Computed values

[ωB97X-D3(BJ)] WO(NH2)2F2 + NH3 → WO(NH2)3F + HF protolysis transition state in the gas phase, S = 0 pathway: length of the breaking W–F bond = 2.80 Å, MBO(W–F) for the breaking bond = 0.16, length of the breaking H–N bond = 1.53 Å, MBO(H–N) for the breaking bond = 0.24, incipient W–N bond distance = 2.07 Å, Mayer bond order of the forming W-N bond = 0.84